Simulation summary

[PBEsol (partly with r²SCAN force constants) + T-matrix and Boltzmann transport] 4H-SiC, Sr_{Si} center, 4H polytype, quasi-cubic (k) Si site, charge -2, no free-carrier scattering, 1e20 defects/cm³, 300 K, relaxation-time approximation (remark: the same calculation in r2SCAN missed its lab check on dopants that give free carriers; the defect's scattering is probably a little low; may not be converged in the phonon mesh; from a small supercell, whose images affect the defect strongly): 50% accumulation frequency of the lattice thermal conductivity = 4.1 THz, phonon mean free path at 50% cumulative thermal conductivity = 210 nm